Relaxed structures from a DFT study of the gas-phase abstraction Rh(EtCp)(chd) + F → Rh(cyclo[C(CHCH3)CHCHCHCH])(chd) + HF; chd: 1,3-cyclohexadiene

They can include metastable forms and fragments. Learned potentials proposed many of the starting structures.

The reactants' complex (13 C, 1 F, 17 H and 1 Rh atoms, doublet), relaxed in ωB97X-D3(BJ):
32
pbc="F F F"
Rh -0.153 0.425 -0.003
C -0.06 -1.221 3.391
H -0.455 -1.998 4.063
H 0.289 -1.705 2.467
H 0.8 -0.754 3.898
C -1.144 -0.197 3.062
H -1.502 0.297 3.983
H -2.013 -0.708 2.62
C -0.699 0.871 2.1
C 0.637 1.352 1.911
H 1.525 0.987 2.424
C 0.616 2.301 0.856
H 1.478 2.833 0.454
C -0.751 2.466 0.432
H -1.099 3.15 -0.343
C -1.568 1.623 1.235
H -2.649 1.508 1.165
C 1.913 0.032 -2.186
H 2.883 0.532 -2.112
C 0.698 0.839 -1.962
H 0.81 1.926 -1.994
C -0.569 0.27 -2.127
H -1.417 0.938 -2.306
C -0.708 -1.13 -2.689
H -0.921 -0.999 -3.768
H -1.584 -1.627 -2.25
C 0.531 -2.024 -2.507
H 0.441 -2.553 -1.544
H 0.56 -2.794 -3.295
C 1.833 -1.276 -2.474
H 2.754 -1.85 -2.631
F -0.475 -1.513 0.131
